First-principles data

When substitutional Sb on the Se site in a sheet of ZrSn2Se6 (1 out of 24) is calculated with DFT (r2SCAN), the substitution energy is 1.50 eV.
When substitutional Co on the Fe site in monoclinic FeAsO4 (1 out of 8) is calculated with r2SCAN+rVV10 (remark: not the ground state), the net spin moment of the cell is 39 μB and the largest spin moment on one atom is 3.972 μB.
When the (001) facet of Pd2Au2Al in I4/mmm, tetragonal (9.0 Å thick) is calculated with DFT-LDA, the surface energy is 1.63 J/m².
We ran DFT (PBEsol) on the (101) facet of Ta4GaB in P4/mcc, tetragonal (9.6 Å thick) and found that its density of states within about 0.2 eV of the Fermi level is 0.709 states/eV per atom.